Within GGA-PBEsol, the silver copper oxide AgCu7O4 (P2/m) ((010) biaxial strain, ε_∥ = +1.5%, ε_⊥ = 0) (remark: doubtful) is found to have a hole eff. mass (directional harmonic avg.) of 0.641 m_0.
Within GGA-PBEsol, the strontium hafnium titanium oxide Sr2HfTiO6 (I4/m) (remark: doubtful) is found to have a hole eff. mass (directional harmonic avg.) of 1.841 m_0.
Within PBEsol+D3, the lead zinc iodide PbZnI4 (P3m1) (at the lattice parameters of PbCdI4) is found to have a hole eff. mass (directional harmonic avg.) of 0.696 m_0.
Mg2ZrTiO6 (P4/mmm) was studied in AM05 (remark: doubtful), where its hole eff. mass (directional harmonic avg.) equals 1.615 m_0.
Within rVV10, Bi3GeSbTe7 (P3m1) (under biaxial strain of -1.5% in the (0001) plane) is found to have a hole eff. mass (directional harmonic avg.) of 0.091 m_0, an E_strain of 3.141 meV/atom and a mean in-plane normal stress in the tension-positive convention of -1.003 GPa.
AsGaN4Y2 (Pm) was studied in LDA (remark: doubtful), where its hole eff. mass (directional harmonic avg.) equals 0.930 m_0.
the chromium molybdenum oxide CrMoO6 (P2_1/m) (under biaxial strain of -0.75% in the (001) plane) was studied in rev-vdW-DF2, where its hole eff. mass (directional harmonic avg.) equals 1.877 m_0, its E_strain equals 0.617 meV/atom and its mean in-plane normal stress in the tension-positive convention equals -0.944 GPa.
Within LDA, TeBr2 (P42/mnm) is found to have a hole eff. mass (directional harmonic avg.) of 0.666 m_0.
the potassium cadmium phosphide K4CdP2 (R-3m) was studied in GGA-PBEsol, where its hole eff. mass (directional harmonic avg.) equals 2.226 m_0.
Within GGA-PBE, NbO10PTa2 (Pmm2) (remark: doubtful) is found to have a hole eff. mass (directional harmonic avg.) of 2.525 m_0.
monoclinic lithium carbonate ((100) biaxial strain, ε_∥ = -2.25%, ε_⊥ = 0) was studied in GLLB-SC (remark: doubtful), where its hole eff. mass (directional harmonic avg.) equals 6.862 m_0.
RbPbI2Br (Pmmm) (at 8 GPa) was studied in PBE+D3(BJ), where its hole eff. mass (directional harmonic avg.) equals 0.197 m_0.